- Ca3Pd2As4 (space group C2/m), (001) surface, 16.1 Å thin film: optB88-vdW (remark: doubtful: it includes the strain energy of another functional's geometry) γ_surf 0.79 J/m^2
- GaS2 (space group P-1), sheet, 1 ML: HSE06+D3 (remark: doubtful) m_e* 0.36 m0
- Hf6NiTe2 (space group P31m), P substituting for Te, 1 in 6: AM05 near-Fermi-level density of states (DOS, window half-width ≈ 0.4 eV) 0.644 states/eV per atom
- ZrPt6Zn5 (space group Cmmm), (010) surface, 6.0 Å thin film: HISS WF 4.68 eV
- CaTaAs2 (space group R-3m), Ba substituting for Ca, 1 in 7: PET-OMat-S (machine-learned potential) substitutional energy 0.83 eV
- Hf5NbIn2 (space group I4/mmm), (100) surface, 6.5 Å thin film: r2SCAN mean nearest-neighbour distance 2.984 angstrom, slab thickness between the outermost nuclei 4.765 angstrom, closest atom–atom distance 2.817 angstrom
- CdAlBiTe (space group R3m), tellurium-site selenium, 1 out of 7: HSE06 calculated largest energy gap near the Fermi level 0.588 eV, calculated HOMO-LUMO energy gap ΔE_HL 0.588 eV
- In4Al2P3As3 (space group P3m1): GAM calculated largest energy gap near the Fermi level 0.886 eV, calculated HOMO-LUMO energy gap ΔE_HL 0.886 eV
- V3GaC (space group Cmcm), (110) surface, 8.5 Å film: r2SCAN γ_surf 2.96 J/m^2
- Mg3RhGa2 (space group Immm): PBEsol volume 17.7 Å3/atom
- ZrPd7As2 (space group I4/mmm), (100) surface, 8.1 Å thin film: PBEsol WF 4.58 eV
- Ce2N2Se (space group P-3m1), (10-11) surface, 12.1 Å thin film: HSE06 γ_surf 1.25 J/m^2
- BaSr4Ca (space group P4/mmm), (110) surface, 13.3 Å film: BEEF-vdW near-Fermi-level density of states (DOS, window half-width ≈ 0.2 eV) 1.434 states/eV per atom
- YbH2O2Cl (space group P21/m), S substituting for Cl, 1 in 4: OFR2 near-Fermi-level density of states (DOS, window half-width ≈ 0.4 eV) 0.136 states/eV per atom
- La4B2O5 (space group C2/m): PBEsol volume 14.1 Å3/atom
- wolframite-type GaTaO4, (001) surface, 7.4 Å thin film: HSE06 γ_surf 1.51 J/m^2
- Ta2TiC2Si (space group I4mm), neutral Ti vacancy, 30-atom cell, from the pure elements: SevenNet-0 (machine-learned potential) (remark: doubtful: it relaxed to a cell whose proportions differ from the given one's by over 8%) ΔE_f 5.82 eV
- BaHfS3 (space group Cmcm): PBEsol minimum optical phonon frequency ω_min at the Γ point (imaginary modes negative) 23.03 cm-1
- Sr2AlO3H (space group I4mm): TASK calculated largest energy gap near the Fermi level 5.543 eV, calculated HOMO-LUMO energy gap ΔE_HL 5.543 eV
- Ti2MnIr2CuGa2 (space group P-4m2): PBEsol near-Fermi-level density of states (DOS, window half-width ≈ 0.4 eV) 0.389 states/eV per atom
- Ta3Pd7Au2 (space group I4/mmm), tantalum-site tungsten (next to 12 Pd), 1 out of 6: r2SCAN+SOC near-Fermi-level density of states (DOS, window half-width ≈ 0.4 eV) 0.514 states/eV per atom
- RbScGeBr6 (space group P312): PET-MAD-S 1.6+D3(BJ) (machine-learned potential) volume 35.7 Å3/atom
- ZrCu5Al7 (space group C2), neutral Zr-on-Al antisite (next to 9 Al, 4 Cu and 1 Zr), 26-atom cell: vdW-DF-cx near-Fermi-level density of states (DOS, window half-width ≈ 0.4 eV) 0.337 states/eV per atom
- Al3B3P4As2 (space group Cm): HSE06 lattice constant a 18.95 angstrom, lattice parameter b 3.567 angstrom, c 6.221 angstrom
- Sc2ZrIn, (100) film, about 13 Å thick ({110} on the underlying tetragonal axes), with Ti for the outermost Sc: HSE06 WF 3.67 eV
- NaCl-type GaTe, (110) surface, 6.1 Å thin film: TASK calculated electronic band gap 0.00 eV [expt.: bulk GaTe (layered, C2/m): band gap = 1.66 eV (300 K)]
- Mn4Co3Ni (space group P4/mmm), neutral antisite cobalt on the manganese sublattice (next to 4 Co and 4 Ni), 32-atom host supercell, chemical potentials taken from the elemental phases: r2SCAN ΔE_f 0.33 eV
- GdAuCu4 (space group F-43m), neutral Au vacancy, 24-atom cell: PBEsol mean radial displacement of the defect's first coordination shell (positive outward) 0.009 angstrom, largest atomic shift in the host crystal 0.038 angstrom
- c-Zr3N4 (space group I-43d), nitrogen-site fluorine, 1 out of 16: HSE06 substitutional energy -0.71 eV
- Ag4Zn2Ga5 (space group C2/m), (001) surface, 6.3 Å thin film: BEEF-vdW (remark: doubtful) near-Fermi-level density of states (DOS, window half-width ≈ 0.2 eV) 0.387 states/eV per atom
- Ti2Fe3Ge2 (space group R3m), iron-site platinum (site 2 of 3), 1 out of 12: r2SCAN (remark: doubtful) lattice constant a 4.094 angstrom, c 19.74 angstrom, ⟨d⟩ from the doped site to its 11 NNs 2.677 angstrom, change in cell volume per atom 1.831 %
- Ba2LaO3 (space group Immm), (001) surface, 11.5 Å thin film: rev-vdW-DF2 near-Fermi-level density of states (DOS, window half-width ≈ 0.2 eV) 0.356 states/eV per atom